Calculated properties

With PET-OMat-S (machine-learned potential), we obtain for CoPdGeSi (Pmm2, No. 25) a shear modulus (Hill average) of 50.87 GPa, a Young's modulus (Hill average) of 137.6 GPa and a Poisson's ratio (Hill average) of 0.353.

With PBE, we obtain for wurtzite aluminium arsenide a shear modulus (Hill average) of 39.37 GPa, a Young's modulus (Hill average) of 98.68 GPa, an elastic constant C11 of 124.5 GPa, an elastic constant C12 of 44.08 GPa and an elastic constant C13 of 30.34 GPa. Experimentally, AlAs (F-43m) has a shear modulus of 42.4 GPa and a Young's modulus of 116 GPa.

With SevenNet-0 (machine-learned potential), we obtain for MnVP₂ (P3̄m1, No. 164) (remark: doubtful: it relaxed to a cell whose proportions differ from the given one's by over 8%) a shear modulus (Hill average) of 63.27 GPa, a Young's modulus (Hill average) of 165.8 GPa, an elastic constant C11 of 186.9 GPa, an elastic constant C12 of 120.7 GPa, an elastic constant C13 of 111.8 GPa and an elastic constant C33 of 255.1 GPa.

With PET-MAD-S 1.6 (machine-learned potential), we obtain for CsSnI₂Br perovskite (P4/mmm, No. 123) a shear modulus (Hill average) of 8.55 GPa, a Young's modulus (Hill average) of 22.01 GPa, an elastic constant C11 of 39.27 GPa, an elastic constant C12 of 4.02 GPa, an elastic constant C13 of 6.85 GPa and an elastic constant C33 of 41.76 GPa.